Calculated properties

- amorphous In-Zn mixed oxide with a molar In-to-Zn ratio of 5:1, In atom (bonded to 5 O; 3.91 Å from the defect) at interstitial H (charge +1; as a hydroxyl; nearest metals In at 2.6 Å, In at 2.8 Å, In at 2.9 Å, In at 2.9 Å and In at 3.1 Å): LAK on r²SCAN geometries (remark: such values missed their lab check, which had only other elements; a learned potential made the glass) ¹¹⁵In quadrupolar coupling constant C_Q 235 MHz
- amorphous In-Ga mixed oxide with a molar In-to-Ga ratio of 2:1, In atom (bonded to 6 O; 3.03 Å from the defect) at an O vacancy holding one H (charge -1; as H on metal; the missing O was bonded to 1 In and 2 Ga; nearest metals Ga at 1.8 Å, Ga at 2.0 Å, In at 2.4 Å, Ga at 2.8 Å and In at 3.1 Å): r2SCAN (remark: such values missed their lab check, which had only other elements; a learned potential made the glass; it may ionize in a larger cell; metals trap two of the electrons, and in HSE06 such forms are almost never as stable as charge +1) ¹¹⁵In quadrupolar coupling constant C_Q -153 MHz, quadrupolar asymmetry 0.48
- amorphous In-Zn oxide (In:Zn = 2:1), In atom (bonded to 6 O at 2.14 to 2.26 Å), defect-free, quenched sample 3: r²SCAN with semicore states (remark: such values missed their lab check, which had only other elements; a learned potential made the glass) ¹¹⁵In quadrupolar coupling constant C_Q 186 MHz